bilayer of a-HfO2 on top of a-SiO2, Hf atom (bonded to 6 O at 1.97 to 2.73 Å; 2.1 Å from the defect's centre; 4.8 Å into the amorphous HfO2 from the other interface) at an O vacancy (charge +1; spin moment 1 μB; 5.5 Å into the amorphous HfO2 from the interface) in a stack
functional: r²SCAN ΔSCF on HSE06 geometries
remark: atoms' shifts narrowly missed their lab check; one small model of the interface; the mean of any spin-split line; the frozen core made Hf's shifts 21% too large in test molecules
core-level Hf 4f binding-energy shift (relative to the same atom without the defect): -0.22 eV

MgZn3Se4 [P-43m], W on Zn's site, an ordered alloy
functional: HSE
distance from the W atom to its nearest neighbour, Se (charge +2): 2.43 Å
displacement of the W atom from the lattice site (charge +2): 0.01 Å
distance from the W atom to its nearest neighbour, Se (charge +1): 2.50 Å
displacement of the W atom from the lattice site (charge +1): 0.02 Å
distance from the W atom to its nearest neighbour, Se (charge 0): 2.55 Å
displacement of the W atom from the lattice site (charge 0): 0.01 Å

pristine monoclinic ZrO2(-111), surface O atom (bonded to 2 Zr, and to C of the adsorbate; 0.1 Å above the adsorbate-free surface's top heavy atom) beside intact adsorbed W(CO)6, surface coverage 0.75 nm⁻²
functional: r²SCAN ΔSCF on r²SCAN+rVV10 geometries
remark: its lab check passed, but had no case like this
core-level O 1s binding energy (from the vacuum level of the adsorbate-free surface, calibrated to one measured line): 536.46 eV
core-level O 1s binding-energy shift (relative to the substrate's own line): 1.31 eV
initial-state part of the O 1s shift (relative to the substrate's own line): 0.72 eV
final-state (screening) part of the O 1s shift (relative to the substrate's own line): 0.59 eV

the aqueous cleavage of the B-N bond of B(NH2)2-NHB(NH2)2 (a cluster model of boron nitride) by H3PO4, 3 further explicit waters, etchant at 1 mol/L, associative path
functional: LC-ωPBE-D3(BJ)/SMD//B3LYP-D4
remark: this method missed its lab check; probably overstates the barrier, as another protonated group would leave first
Gibbs energy barrier at 25 °C (largest rise from the reactants or any minimum reached first): 57.7 kJ/mol
log10 of the Eyring rate per bond in s⁻¹ (25 °C, 1 mol/L of etchant): 2.7

Si0.5Ge0.5(100)-(2×1), with one H on each dimer atom, then modified (added HF: 4.9 per nm²), recoil ejection of GeH2SiF3 from the surface, kick along the outward normal to the group GeH2SiF3 as a whole, which has 1 Ge-Si bond to the surface and whose Ge lies 1.66 Å below the highest atom, 1.22 nm² cell at 0 K, one trajectory after a recoil of 4.507 eV
functional: r²SCAN molecular dynamics
remark: may be off, as the trajectory didn't conserve energy well
rise of the GeH2SiF3 (at 625.3 fs): 3.5 Å
rise of the GeH2SiF3 (at 712.3 fs): 4.01 Å
rise of the GeH2SiF3 (at 790.3 fs): 4.5 Å

perovskite SrZrO3 with 2 Bi for Sr and 1 Sr vacancy in 8 formula units, lowest arrangement found, stress-free, space group Pm, pseudocubic axes a ≤ b ≤ c
functional: r²SCAN+rVV10
remark: this method missed its lab check; the cell is polar, so this may be a frozen ferroelectric's response
soft-mode frequency along a: 67 cm-1
soft-mode frequency along b: 221 cm-1
soft-mode frequency along c: 60 cm-1
soft-mode share of the ionic permittivity along a: 0.12
soft-mode share of the ionic permittivity along b: 0.19
soft-mode share of the ionic permittivity along c: 0.12

clean Mo(211) surface after uptake of 16.5 S atoms/nm², reaction S(g) → S(surface), 0.97 nm^2 surface supercell
functional: rev-vdW-DF2//r²SCAN+rVV10
remark: r2SCAN+rVV10 missed its lab check; a rebuilt layer, which a real surface needn't reach; r2SCAN+rVV10's magnetism here may be an artefact
mean reaction energy (from zero up to this coverage): -4.94 eV

pristine Cu(111), adsorbed product of the step MoCl4* → MoCl3* + Cl* (earlier: MoCl5 dissociates at its bond to Cl), surface coverage 1.14 nm⁻²
functional: r²SCAN on r²SCAN+rVV10 geometries
remark: the product may have lower forms
work function with the adsorbate: 5.04 eV

hydroxylated m-HfO2(-111) slab carrying 2.3 terminal OH and 2.3 bridging OH groups per square nanometre, reaction O-H* + GeF4 → O-GeF3* + HF (first ligand exchange), slab area 1.31 nm² per cell
functional: r²SCAN+rVV10
H-F distance at the transition state (a bond that the reaction forms): 1.40 Å
Ge-O distance at the transition state (a bond that the reaction forms): 1.85 Å
O-H distance at the transition state (a bond that the reaction breaks): 1.05 Å
Ge-F distance at the transition state (a bond that the reaction breaks): 2.47 Å
lower bound on the transition state's imaginary frequency: 214 cm-1

AbbA CbbC-stacked GaSe-type In2SeTe bilayer, upper layer Se-In-In-Te and lower layer Te-In-In-Se from the bottom, bottom-up stacking notation, uppercase anions
functional: r²SCAN+rVV10
remark: not checked against measurements
energy relative to AbbA BaaB stacking: -3.97 meV per unit cell
interlayer spacing between the facing atomic planes: 2.978 Å
interlayer shear mode of rigid layers: 14.5 cm-1
interlayer breathing mode of rigid layers: 20.9 cm-1

the reaction N2H4* → NH2NH* + H* on Ru(0001) precovered with 1.3 hfac per nm², 1.59 nm² cell, hfac: hexafluoroacetylacetonate
functional: RPBE//rev-vdW-DF2
activation barrier from the adsorbed reactant: 1.18 eV
reverse activation barrier from the separately adsorbed products: 1.53 eV

P42/nmc tetragonal Hf0.5Zr0.5O2:(Sc,H), Sc on 6.25% of cation sites, H on 3.12% of anion sites, σ = 0, single SQS configuration, Hf15Zr15Sc2O62H2
functional: LDA
remark: not checked against measurements
mean optical permittivity: 5.44

3C-SiC, Co_Si defect, total magnetic moment 0 μB for q = +1 and 1 μB for q = 0
functional: HISS + one-dimensional multiphonon theory with HSE06 coupling
remark: from an extrapolated curve; other routes probably dominate; such values missed their lab check badly, and real capture can be far faster
direct multiphonon capture cross-section at 300 K (electron capture at charge +1): 4e-22 cm²

amorphous Ga-Zn-O with Ga:Zn = 1:2, O atom (bonded to 3 Ga; 2.34 Å from the defect) at an O vacancy holding one H (charge +1; as H on metal; the missing O was bonded to 2 Ga and 1 Zn; nearest metals Ga at 2.1 Å, Zn at 2.3 Å, Ga at 2.4 Å, Ga at 3.0 Å and Zn at 3.2 Å)
functional: r²SCAN
remark: not checked against measurements; a learned potential made the glass; includes a lasting rearrangement of the glass; without the cell's charged background, about 0.2 eV higher per unit of positive charge; with the core hole its sign may differ
initial-state O 1s binding-energy shift (relative to its element's mean in the defect-free film): 0.82 eV
initial-state O 1s binding-energy shift (relative to the same atom without the defect): 0.73 eV

cleavage of the Ga–N bond by HF in water for the Ga(NH2)2(NH3)-NHGa(NH2)2(NH3) cluster model of GaN, explicit solvation by 3 further H2O, 1 mol dm⁻³ etchant, mechanism in which the metal first coordinates the new ligand
functional: ωB97M-V/C-PCM//B3LYP-D4
remark: this method missed its lab check; the metal has fewer neighbors than in many solids, so may react far more easily than its film; the metal may hold too few waters; ωB97M-V's barriers on metals are below measured ones; forms with a further bridge, which can be much lower, were left out
Gibbs energy barrier at 25 °C (largest rise from the reactants or any minimum reached first): 65.6 kJ/mol
log10 of the Eyring rate per bond in s⁻¹ (25 °C, 1 mol/L of etchant): 1.3

gaseous Ti(NCO)(NMe2)3, name: tris(dimethylamido)(isocyanato)titanium
functional: ωB97X-D3(BJ)
shortest Ti-N distance (center to ligand): 1.867 Å
longest Ti-N distance (center to ligand): 1.970 Å
smallest N-Ti-N angle: 108 degrees
largest N-Ti-N angle: 111 degrees

bond-breaking step NH3* → NH2* + hydrogen adatom on iridium (211) with a preadsorbed NH density of 9.1 nm⁻², cell cross-section 1.09 nm^2
functional: harmonic transition-state theory on rev-vdW-DF2
remark: this method missed its lab check on clean surfaces' barriers
log10 of the forward rate constant in s⁻¹ (200 °C): -0.4
log10 of the forward rate constant in s⁻¹ (300 °C): 1.9
log10 of the forward rate constant in s⁻¹ (400 °C): 3.6
log10 of the reaction probability per collision from the gas (300 °C, if the layer doesn't block it): -7.3

Si2CN4 [Aea2], interstitial Cl
functional: DD-RSH-CAM
remark: this charge state isn't settled
distance from the Cl atom to its nearest neighbour, C (charge -3): 1.85 Å

a-Si2N2O, reaction Si-N + CH3OH → Si-OCH3 + H-N of one molecule with one Si-N bond, one representative scissile bond of 1.75 Å making angles of 87° and 134° at N, first shells: 1 O and 3 N around the attacked Si, 3 Si around the leaving N
functional: PBE0-D3(BJ) on r²SCAN+rVV10 geometries
remark: barely checked against measurements; a learned potential made the glass; other bonds change too; probably about 0.2 eV too low, to judge by coupled cluster on molecules; the attacked bond doesn't fully break
transition-state energy (relative to the free gas and the empty glass): 2.82 eV

amorphous mixed oxide of indium, gallium and zinc in the atomic proportions 2:3:1, In atom (bonded to 5 O at 2.05 to 2.52 Å), defect-free, melt-quenched sample 8
functional: LAK on r²SCAN geometries
remark: such values missed their lab check, which had only other elements; a learned potential made the glass
quadrupole coupling C_Q of ¹¹⁵In: 203 MHz

the reactant complex of the gas-phase ligand exchange YCl3 + AlH(CH3)2 → YHCl2 + Al(CH3)2Cl, singlet
functional: ωB97X-D3(BJ)
Al-Cl distance (bond that the reaction forms): 2.35 Å
Al-Cl Mayer bond order (bond that the reaction forms): 0.54

W(CO)6 on clean AlN(10-10), coverage 1.08 per nm², reacted: split into WC6O5 (on Al and N) and O (on Al), 1 C-O bond opened
functional: RPBE-D3//r²SCAN+rVV10
remark: not checked against measurements; other products may be lower
reactive adsorption energy from the gas (negative if exothermic): -5.26 eV

hydroxylated bixbyite In2O3(111) surface with a bridging OH density of 3.4 nm⁻², reaction O-InMe2* + H2O2 → O-InMe(OMe)* + H2O (oxidant's insertion; following O-H* + InMe3 → O-InMe2* + CH4; the grafted In is bonded to one O and one OH of the surface), periodic surface cell, 1.78 nm²
functional: HSE06-D3(BJ)//r²SCAN+rVV10
remark: not checked against measurements; a higher saddle may lie on the way; a lower path may exist; other bonds change too; the barrier may be largely the molecule's release from another site
activation barrier (from the adsorbed state): 1.84 eV
transition-state energy (relative to the separated reactants): 0.45 eV
reverse barrier (from an intermediate): 4.17 eV

anatase TiO2 [I41/amd], Sc on Ti's site, net spin 1 μB at charge 0 and 0 μB at charge -1
functional: HISS
remark: the same atoms are lower as another defect; the host itself traps this carrier about as well; this method missed its lab check
transition level above valence band (0/-1): 1.37 eV
transition level below conduction band (0/-1): 3.09 eV

one Ne atom on free-standing monolayer 1H-MoS2 with two S vacancies, one in each face and as close as they can be
functional: RPBE-D3(0) on r²SCAN+rVV10 geometries
remark: r2SCAN+rVV10 missed its lab check on the few such cases measured
adsorption energy (in its physisorption well, negative if bound): -0.052 eV

(101) surface of α-cristobalite SiO2 with 4.9 Q³ silanols/nm², band of the C-O stretch of CO bonded to Ru (the lower in wavenumber of 2 such; one mode per cell) at the reacting site after the step O-Ru(C5H5)(CO)2* + H2O → O-Ru(OH)(CO)2* + CpH (earlier: RuCpEt(CO)2 binds at O-H and loses Et as C2H6), supercell cross-section 1.6 nm²
functional: rev-vdW-DF2
remark: the product may have lower forms
mean length of the stretching bonds: 1.156 Å

TiO2 (anatase, 16 f.u.) with P on 1 of the Ti sites and N on 1 of the O sites, lowest in energy of the arrangements tried, cell shape and volume relaxed
functional: GGA-PBEsol
remark: the same calculation in r2SCAN+rVV10 missed its lab check; the rutile cell is partly reconstructed; the rutile cell can't hold a distortion that may lower it; these methods wrongly put other TiO2 phases below rutile
energy relative to the rutile phase: -64.1 meV per formula unit

HfZrO4 [Pc], Sc on Hf's site next to interstitial H, polar orthorhombic phase, Hf and Zr in alternate (001) planes, charge -1, spin 1/2, about C1 symmetry, nucleus: Hf with 7 O at 2.04 to 2.28 Å and 1 H at 2.42 Å, 3.36 Å from the atom with the most spin
functional: PBEsol on HSE06 geometries
remark: hardly checked against measurements for such a metal; this charge is never the stable one; the isotropic part lacks core polarization
isotropic ¹⁷⁷Hf hyperfine coupling a: -6.20 MHz
axial ¹⁷⁷Hf hyperfine coupling b (A∥ = a + 2b): 1.59 MHz

an N dangling bond (backed by two Si and one Ga) with added F near the interface of Si3N4 on the polar faces of Al0.25Ga0.75N, 1.3 Å into the amorphous Si3N4 from interface 1, the metal face, (0001), of Al0.25Ga0.75N against Si3N4
functional: r²SCAN
remark: one site in one model; the carrier is trapped on other atoms nearby; the site was built around H, so may be tight; a lower structure may be missing; the passivant also bonds to other atoms; not checked against measurements
binding energy (positive if bound) relative to a free F atom (charge 0 before and after): 1.69 eV

bilayer of a-HfO2 on top of a-InGaZn4O7, O atom (bonded to 3 Hf at 2.08 to 2.10 Å; 5.4 Å into the amorphous HfO2 from the interface) in a stack
functional: r²SCAN ΔSCF on HSE06 geometries
remark: atoms' shifts narrowly missed their lab check; one small model of the interface
core-level O 1s binding-energy shift (relative to the mean line inside the amorphous HfO2): 0.10 eV

hydroxylated α-Al2O3(0001), with 15.3 bridging OH per nm², N atom (in a molecule with no bond to the surface; bonded to H, C and Si; donating an H bond to O) of intact adsorbed SiH2(NHtBu)2, coverage 0.73 per nm²
functional: r²SCAN on r²SCAN+rVV10 geometries
Bader charge of N (ground state): -1.67 e
Bader charge of N (with the core hole, counting its charge): -1.44 e
adsorbate's gain of Bader electrons with the core hole (which overstates the charge transfer): 0.08

amorphous In-Ga-O with In:Ga = 1:2, Ga atom (bonded to 5 O; to 4 O without the defect; 3.47 Å from the defect) at an O vacancy (charge +2; the missing O was bonded to 3 Ga; nearest metals Ga at 1.8 Å, Ga at 2.1 Å, Ga at 2.8 Å, In at 3.1 Å and Ga at 3.5 Å)
functional: r²SCAN
remark: not checked against measurements; a learned potential made the glass; without the cell's charged background, about 0.2 eV higher per unit of positive charge; with the core hole its sign may differ
initial-state Ga 1s binding-energy shift (relative to its element's mean in the defect-free film): -0.01 eV
initial-state Ga 1s binding-energy shift (relative to the same atom without the defect): 0.06 eV